{"formula": "amorphous phase of In-Ga-Zn-O with 1:3:6 cation stoichiometry", "case": "O atom (bonded to 1 Ga and 3 Zn; 3.13 Å from the defect) at an O vacancy holding one H (charge -1; as H on metal; the missing O was bonded to 1 Ga and 3 Zn; nearest metals Ga at 1.8 Å, Zn at 1.9 Å, Zn at 2.2 Å, Zn at 2.6 Å and Zn at 3.3 Å)", "xc": "r2SCAN", "remark": "not checked against measurements; a learned potential made the glass; metals trap two of the electrons, and in HSE06 such forms are almost never as stable as charge +1; without the cell's charged background, about 0.2 eV higher per unit of positive charge; with the core hole its sign may differ", "initial-state ΔBE(O 1s) vs. the O mean in the defect-free film [eV]": 0.60, "initial-state O 1s core-level binding energy shift relative to the same atom in the defect-free structure [eV]": 0.05}